DFT results

| Compound | Space group | System | Functional | Remark | Result |
|---|---|---|---|---|---|
| B2 La1 Ni8 Sr1 | P6/mmm | interstitial Ne atom (Ne_i) | r²SCAN | - | binding energy of one added Ne atom -4.43 eV; volume that one added Ne atom takes up 11.1 Å³; change of the cell's net moment with one Ne atom added 0.00 μB |
| Ga1 Zn1 | Cmcm | interstitial Ne atom (Ne_i) | r²SCAN | for that concentration alone, with the framework broken | binding energy of one added Ne atom -1.58 eV |
| ordered Ba0.5Sr0.5O | R-3m | interstitial Ne atom (Ne_i) | r²SCAN | - | binding energy of one added Ne atom -1.88 eV; volume that one added Ne atom takes up 15.4 Å³; change of the cell's net moment with one Ne atom added 0.00 μB |
| Cu1 Ga5 O8 | F-43m | interstitial Ne atom (Ne_i) | r²SCAN | with the framework broken | binding energy of one added Ne atom -2.71 eV |
| Cu4 Si1 | I4/m | interstitial Ne atom (Ne_i) | r²SCAN | with the framework broken | binding energy of one added Ne atom -5.40 eV |
| Nb2 Te3 | C2/m | interstitial Ne atom (Ne_i) | r2SCAN+rVV10 | for that concentration alone | binding energy of one added Ne atom -1.48 eV |